HSE06 ΔSCF on r2SCAN geometries gives an O atom (of a hydroxyl; neighbours Ga at 1.96 Å (which has 5 O), In at 2.40 Å (6 O), In at 2.53 Å (4 O), In at 2.57 Å (6 O); H at 1.026 Å; 1.03 Å from the defect) at interstitial H (charge -1; as a hydroxyl; nearest metals In at 2.3 Å, Ga at 2.5 Å, In at 2.5 Å, Ga at 2.8 Å and Zn at 3.0 Å) in melt-quenched amorphous InGaZnO4 (quench rate 3 K/ps) (remark: a learned potential made the glass; metals trap two of the electrons, and in HSE06 such forms are almost never as stable as charge +1; without the cell's charged background, about 0.2 eV higher per unit of positive charge) an E_B(O 1s) − ⟨E_B(O 1s, defect-free film)⟩ of 0.71 eV.